First-principles data

Sr2MnSnO6 (strontium manganese tin oxide) [#87], (001) plane strained biaxially by -1.2% / LDA+U / magnetic moment: 0.30 μB per atom
Fe3Ga [Immm] / TM / magnetic moment: 1.77 μB per atom
SrCuCl4 [I4/mcm] / PBEsol+SOC (remark: not the ground state) / magnetic moment: 0.17 μB per atom
infinite-layer LaNiO2, (001) plane strained biaxially by -0.8% / DFT-LDA / magnetic moment: 0.00 μB per atom
Sr2Fe2OSe2F2 [I4/mmm] / OFR2 / magnetic moment: 0.87 μB per atom
Cu1 F6 Ge1 [#2], (001) plane strained biaxially by -1% / WC / magnetic moment: 0.12 μB per atom
SrCrF6 (strontium chromium fluoride) [#149], in the SrMoF6 lattice / HSE / magnetic moment: 0.25 μB per atom
HfV2O4 (hafnium vanadium oxide) [#74] / HSE / magnetic moment: 0.00 μB per atom